Calculated properties

- tetragonal GaCoRh2 [P4/mmm, no. 123]: r²SCAN 11 component of the elastic stiffness tensor in Voigt notation 354 GPa, 12 component of the elastic stiffness tensor in Voigt notation 120 GPa, 13 component of the elastic stiffness tensor in Voigt notation 176 GPa, 33 component of the elastic stiffness tensor in Voigt notation 291 GPa, 44 component of the elastic stiffness tensor in Voigt notation 119 GPa, 66 component of the elastic stiffness tensor in Voigt notation 49.0 GPa
- ZnTe [Cmcm]: r2SCAN+rVV10 44 component of the elastic stiffness tensor in Voigt notation 17.5 GPa, 55 component of the elastic stiffness tensor in Voigt notation 31.9 GPa, 66 component of the elastic stiffness tensor in Voigt notation 29.1 GPa
- Ca5Cu2Sn5 [Immm]: r²SCAN 44 component of the elastic stiffness tensor in Voigt notation 18.5 GPa, 55 component of the elastic stiffness tensor in Voigt notation 39.9 GPa, 66 component of the elastic stiffness tensor in Voigt notation 35.2 GPa
- orthorhombic Zr2CrLaN4 [Cmcm, no. 63]: r²SCAN 11 component of the elastic stiffness tensor in Voigt notation 333 GPa, 12 component of the elastic stiffness tensor in Voigt notation 139 GPa, 13 component of the elastic stiffness tensor in Voigt notation 107 GPa, 22 component of the elastic stiffness tensor in Voigt notation 381 GPa, 23 component of the elastic stiffness tensor in Voigt notation 116 GPa, 33 component of the elastic stiffness tensor in Voigt notation 338 GPa